First-principles data

Mg3W on amorphous HfO2 was studied in r2SCAN with HSE06 band edges (remark: a learned potential made the glass; doubtful), where its Schottky barrier Φ$_p$ equals 4.577 eV.

Within r2SCAN with HSE06 band edges, Mo3Nb on amorphous ZrO2 (remark: a learned potential made the glass; doubtful) is found to have a Schottky barrier Φ$_p$ of 3.949 eV.

the interface between largely disordered BaTa and amorphous HfSiO$_4$ was studied in r2SCAN with HSE06 band edges (remark: a learned potential made the glass; doubtful), where its Schottky barrier Φ$_p$ equals 5.212 eV.

Within r2SCAN with hybrid band edges, amorphous Ga0.5Mg0.5O0.91N0.23 on 4H-SiC (remark: a learned potential made the glass) is found to have a valence band offset (barrier for holes from 4H-SiC into Ga$_{0.5}$Mg$_{0.5}$O$_{0.91}$N$_{0.23}$) of 1.488 eV.

the interface between crystalline Cd and amorphous Al$_2$O$_3$ was studied in r2SCAN with HSE06 band edges (remark: a learned potential made the glass; doubtful), where its Schottky barrier Φ$_p$ equals 4.45 eV.

Within r2SCAN with HSE06 band edges, the interface between crystalline IrMo and amorphous HfSiO$_4$ (remark: a learned potential made the glass; doubtful) is found to have a Schottky barrier Φ$_p$ of 4.141 eV.

the interface between crystalline Pt$_3$Al and amorphous HfO$_2$, interfacial oxygen 2 nm⁻² was studied in r2SCAN with HSE06 band edges (remark: a learned potential made the glass; doubtful), where its Schottky barrier Φ$_p$ equals 2.727 eV.

Within r2SCAN with hybrid band edges, amorphous Zr$_{0.9}$Sc$_{0.1}$O$_{1.95}$ on top of GaN (remark: a learned potential made the glass) is found to have a valence band offset (barrier for holes from GaN into Zr$_{0.9}$Sc$_{0.1}$O$_{1.95}$) of 1.149 eV.

Within r2SCAN with HSE06 band edges, largely disordered LaNi on amorphous HfO2 (remark: a learned potential made the glass; doubtful) is found to have a Schottky barrier Φ$_p$ of 4.549 eV.

amorphous Al$_{0.8}$B$_{0.2}$O$_{1.09}$N$_{0.27}$ on top of GaN was studied in r2SCAN with hybrid band edges (remark: a learned potential made the glass), where its valence band offset (barrier for holes from GaN into Al$_{0.8}$B$_{0.2}$O$_{1.09}$N$_{0.27}$) equals 0.663 eV.

Within r2SCAN with hybrid band edges, amorphous B$_{0.6}$Ta$_{0.4}$O$_{1.9}$ on top of GaN (remark: a learned potential made the glass) is found to have a valence band offset (barrier for holes from GaN into B$_{0.6}$Ta$_{0.4}$O$_{1.9}$) of 1.749 eV.

Within r2SCAN with HSE06 band edges, the interface between crystalline Pt$_3$Al and amorphous Al$_2$O$_3$ (remark: a learned potential made the glass; doubtful) is found to have a Schottky barrier Φ$_p$ of 3.562 eV.

the interface between crystalline NiTc and amorphous HfO$_2$, interfacial oxygen 4.5 nm⁻² was studied in r2SCAN with HSE06 band edges (remark: a learned potential made the glass; doubtful), where its Schottky barrier Φ$_p$ equals 3.197 eV.

amorphous Si$_{0.8}$Ga$_{0.2}$O$_{1.9}$ on top of 4H-SiC was studied in r2SCAN with hybrid band edges (remark: a learned potential made the glass), where its valence band offset (barrier for holes from 4H-SiC into Si$_{0.8}$Ga$_{0.2}$O$_{1.9}$) equals 3.051 eV.

the interface between crystalline Hf$_3$ZrN$_4$ and amorphous Al$_2$O$_3$, interfacial oxygen 7 nm⁻² was studied in r2SCAN with HSE06 band edges (remark: a learned potential made the glass; doubtful), where its Schottky barrier Φ$_p$ equals 3.822 eV.

the interface between crystalline Ru$_3$W and amorphous HfO$_2$ was studied in r2SCAN with HSE06 band edges (remark: a learned potential made the glass; doubtful), where its Schottky barrier Φ$_p$ equals 3.638 eV.

Within r2SCAN with hybrid band edges, amorphous Hf$_{0.6}$P$_{0.4}$O$_{2.2}$ on top of GaN (remark: a learned potential made the glass) is found to have a valence band offset (barrier for holes from GaN into Hf$_{0.6}$P$_{0.4}$O$_{2.2}$) of 1.54 eV.

amorphous P$_{0.8}$Hf$_{0.2}$O$_{2.4}$ on top of GaN was studied in r2SCAN with hybrid band edges (remark: a learned potential made the glass), where its valence band offset (barrier for holes from GaN into P$_{0.8}$Hf$_{0.2}$O$_{2.4}$) equals 1.113 eV.

the interface between Hf$_3$V and amorphous ZrO$_2$ was studied in r2SCAN with HSE06 band edges (remark: a learned potential made the glass; doubtful), where its Schottky barrier Φ$_p$ equals 4.172 eV.

Within r2SCAN with hybrid band edges, amorphous Sc$_{0.7}$Si$_{0.3}$O$_{1.65}$ on top of 4H-SiC (remark: a learned potential made the glass) is found to have a valence band offset (barrier for holes from 4H-SiC into Sc$_{0.7}$Si$_{0.3}$O$_{1.65}$) of 2.394 eV.

amorphous Si$_{0.8}$B$_{0.2}$O$_{0.76}$N$_{0.76}$ on top of GaN was studied in r2SCAN with hybrid band edges (remark: a learned potential made the glass), where its valence band offset (barrier for holes from GaN into Si$_{0.8}$B$_{0.2}$O$_{0.76}$N$_{0.76}$) equals 0.298 eV.

amorphous Hf$_{0.9}$Si$_{0.1}$O$_{1.45}$N$_{0.36}$ on top of 4H-SiC was studied in r2SCAN with hybrid band edges (remark: a learned potential made the glass), where its valence band offset (barrier for holes from 4H-SiC into Hf$_{0.9}$Si$_{0.1}$O$_{1.45}$N$_{0.36}$) equals 1.331 eV.

the interface between crystalline HfN and amorphous ZrO$_2$, interfacial oxygen 4.5 nm⁻² was studied in r2SCAN with HSE06 band edges (remark: a learned potential made the glass; doubtful), where its Schottky barrier Φ$_p$ equals 4.172 eV.

crystalline ReW on amorphous ZrO2 with 4.5 O/nm² between them was studied in r2SCAN with HSE06 band edges (remark: a learned potential made the glass; doubtful), where its Schottky barrier Φ$_p$ equals 3.522 eV.

amorphous Hf$_2$Nd$_2$O$_7$ on top of 4H-SiC was studied in r2SCAN with hybrid band edges (remark: a learned potential made the glass; 4f levels left out), where its valence band offset (barrier for holes from 4H-SiC into Hf$_2$Nd$_2$O$_7$) equals 2.013 eV.

the interface between crystalline IrTa and amorphous Al$_2$O$_3$, interfacial oxygen 7 nm⁻² was studied in r2SCAN with HSE06 band edges (remark: a learned potential made the glass; doubtful), where its Schottky barrier Φ$_p$ equals 3.517 eV.

the interface between largely disordered Al$_3$Nb and amorphous ZrO$_2$, interfacial oxygen 7 nm⁻² was studied in r2SCAN with HSE06 band edges (remark: a learned potential made the glass; doubtful), where its Schottky barrier Φ$_p$ equals 4.252 eV.

crystalline Mo3HfC4 on amorphous Al2O3 with 4.5 O/nm² between them was studied in r2SCAN with HSE06 band edges (remark: a learned potential made the glass; doubtful), where its Schottky barrier Φ$_p$ equals 4.012 eV.

Pb$_2$ZrTiO$_6$ (110) [perovskite (100)] with a Pt$_2$Si$_3$ (10$\bar{1}$0) overlayer was studied in r2SCAN+rVV10 with HSE06 band edges (remark: this method failed a lab check: a barrier's change between two metals on one substrate), where its Schottky barrier Φ$_p$ equals 2.33 eV.

the interface between Ni$_3$Be and amorphous HfO$_2$ was studied in r2SCAN with HSE06 band edges (remark: a learned potential made the glass; doubtful), where its Schottky barrier Φ$_p$ equals 3.627 eV.

Within r2SCAN with HSE06 band edges, the interface between largely disordered CdNb and amorphous HfO$_2$, interfacial oxygen 7 nm⁻² (remark: a learned potential made the glass; doubtful) is found to have a Schottky barrier Φ$_p$ of 3.783 eV.

Within r2SCAN with HSE06 band edges, the interface between crystalline W$_3$Ni and amorphous ZrO$_2$ (remark: a learned potential made the glass; doubtful) is found to have a Schottky barrier Φ$_p$ of 3.863 eV.